formula & system & functional & remark & Br 3d5/2 BE (vs. E$_{vac}$ of the adsorbate-free surface, one-point calibration to experiment) [eV] \\
\hline
clean α-Al$_{2}$O$_{3}$(1-102) slab & Br atom (bonded to Al of the surface; accepting an H bond from O) of reacted HBr (split into Br (on Al) and H (on O)), surface coverage 0.82 nm⁻² & HSE06 ΔSCF on r2SCAN+rVV10 geometries & its lab check passed, but had no case like this; other products may be lower & 73.78 \\
OH-covered β-Ga$_{2}$O$_{3}$(010) (terminal hydroxyl density 5.8 nm⁻², bridging hydroxyl density 5.8 nm⁻²) & Br atom (bonded to Ga of the surface; accepting 3 H bonds from O) of reacted HBr (split into Br (on Ga) and H (on O)), surface coverage 0.73 nm⁻² & r2SCAN ΔSCF on r2SCAN+rVV10 geometries & its lab check passed, but had no case like this; other products may be lower & 73.68 \\
hydroxyl-covered wurtzite-type ZnO(0001) bearing 5.6 bridge-bonded OH groups per square nanometer & Br atom (in Br3Sn; bonded to Sn) of the adsorbed product of the step O-H* + SnBr4 → O-SnBr3* + HBr, surface coverage 0.92 nm⁻² & HSE06 ΔSCF on r2SCAN+rVV10 geometries & its lab check passed, but had no case like this; the slab has an unscreened polarization field; the slab's own field lowers the top's lines by roughly 0.2 eV against the substrate's; the product may have lower forms; less sure, as electrons probably drifted into a level that the hole pulls down & 72.87 \\
partially F-terminated AlN(0001) (three F to every four top Al atoms) & Br atom (bonded to H, and to Al of the surface; donating an H bond to F) of intact adsorbed HBr, surface coverage 1.00 nm⁻² & r2SCAN ΔSCF on r2SCAN+rVV10 geometries & its lab check passed, but had no case like this; the slab has an unscreened polarization field; the slab's own field lowers the top's lines by roughly 0.55 eV against the substrate's; at best metastable, as a reacted form is lower; a bond of the surface opens & 76.84 \\
a-SiO$_{2}$ (4.1 OH/nm²) & Br atom (in Br2Ti; bonded to Ti; one of 2 alike) of the adsorbed product of the step O-H* + O-TiBr3* → (O)2TiBr2* + HBr (earlier: TiBr4 binds at O-H and loses Br as HBr), surface coverage 0.69 nm⁻² & r2SCAN ΔSCF on r2SCAN+rVV10 geometries & its lab check passed, but had no case like this; one small patch, and a learned potential made the glass; the surface is metastable, as it has a lower form; the product may have lower forms & 75.18 \\